r²SCAN+rVV10 predicts that a freestanding (001)-oriented tetragonal ZrO₂ (P42/nmc) thin film with a thickness of 2 cation layers (Miller indices referred to a 3.6 × 3.6 × 5.2 Å cell, clean surface) (remark: not checked against measurements) has a diagonal component of the surface stress tensor along the 5.08 Å cell edge (tension positive) of 1.55 N/m, an in-plane surface stress normal to the 5.08 Å lattice vector (positive = tensile) of 1.55 N/m and a magnitude of the surface shear stress along the 5.08 Å cell edge of 5.73 N/m.